DFT results

According to DFT-r2SCAN, Pd9AuZn2 intermetallic in P4/mmm has an ε2 at 0.5 eV excluding the intraband (Drude) term of 144, an ε2 at 0.75 eV excluding the intraband (Drude) term of 54, an ε2 at 1 eV excluding the intraband (Drude) term of 32, an ε2 at 1.25 eV excluding the intraband (Drude) term of 26, an ε2 at 1.5 eV excluding the intraband (Drude) term of 22 and an ε2 at 2 eV excluding the intraband (Drude) term of 16.